First-principles data

BaV4Sb12 (#204) was studied in r²SCAN, where its computed band gap equals 0.0 eV. Within HSE06, ordered Cs0.25K0.5Li0.25Ge0.75Si0.25 (#62) is found to have a computed minimum direct band gap of 1.98 eV and a computed band gap in the presence of spin-orbit coupling of 1.91 eV. Within r²SCAN+U, Ti5ReO12 (#13) is found to have a m_net per magnetic atom (spins free to rotate) of 0.00 μ_B. Within DD-r²SCANH, AlPO4 (#180) is found to have a computed band gap of 10.4 eV. As measured, AlPO4 (phase not stated) has an optical gap of 8.1 eV. the (100) KIn3 surface (#119) was studied in r²SCAN, where its work function equals 3.4 eV. the (11-20) Mo2Mn3Si surface (#194) was studied in r²SCAN+rVV10, where its specific surface energy equals 2.5 J m⁻². Ca3Ag4Au3 (#11) was studied in r²SCAN, where its enthalpy of formation equals -0.5 eV atom⁻¹. Within r²SCAN+rVV10, Co2BPSe6 (#102) is found to have an enthalpy of formation of -0.2 eV atom⁻¹. Within r²SCAN, BaAg2MnO6 (#2) is found to have a mass density of 5.76 g/cm^3, a formation energy with respect to competing phases of 67 meV atom⁻¹ and an atomisation energy per atom of 4.12 eV atom⁻¹. YTi4N5 (P63/mmc) was studied in r²SCAN, where its net spin moment equals 0.0 Bohr magnetons per atom. Within r²SCAN, FePd2Ga7 (I4/mmm) is found to have a mass density of 7.61 g/cm^3, a formation energy with respect to competing phases of 57 meV atom⁻¹, an atomisation energy per atom of 3.53 eV atom⁻¹ and a density of states at the Fermi level of 0.31 per eV per atom. Within r²SCAN, Sr3RuO5 (P4/mbm) (remark: the magnetic order is undecided) is found to have a maximum local magnetic moment of 1.10 μ_B, a magnetisation μ0M of 0.18 T, an absolute DOS spin polarization at EF of 100 % and a FM stabilisation energy against the most favourable competing order of 0.0 meV per magnetic atom. Zr2GeO6 (#2) was studied in r²SCAN, where its average volume per atom equals 11 Å³/atom. PdSi3 (#36) was studied in r²SCAN, where its net spin moment equals 0.0 Bohr magnetons per atom. Within r²SCAN+rVV10, KNbSe2 (R3m) is found to have a mass density of 5.34 g/cm^3, a formation energy with respect to competing phases of 8 meV atom⁻¹ and an atomisation energy per atom of 4.47 eV atom⁻¹. Within r²SCAN+rVV10, SnCF8 (#111) is found to have a mass density of 4.08 g/cm^3, a formation energy with respect to competing phases of 103 meV atom⁻¹ and an atomisation energy per atom of 4.08 eV atom⁻¹.